| Crystal | Symmetry | Case | Theory | Remark | Magnetization M [Bohr magnetons per atom] |
|---|---|---|---|---|---|
| Fe2Ir4Pt3 | C2/m | - | r2SCAN | not the ground state | 0.80 |
| SrCo6As2 | P4/mmm | - | PBEsol | - | 0.81 |
| Mn6CO2 | P-31m | at a pressure of 10 GPa | PBEsol | - | 1.40 |
| Co5Pd3 | R3m | at 10 GPa | r2SCAN+rVV10 | - | 1.31 |
| Fe3PtPd2Ni2 | Amm2 | ε_biax = +1% in the (010) plane, all other strains zero | PBEsol | - | 1.36 |
| Co7Al2 | P-3m1 | - | BEEF-vdW | - | 1.08 |
| RhCo3C | Pm-3m | at the lattice parameters of RhCo3N | PBEsol | - | 0.90 |
| Ca2MnSbO6 | C2/m | [001], [010] shear strain component = +2.4% | r2SCAN+rVV10 | not the ground state | 0.40 |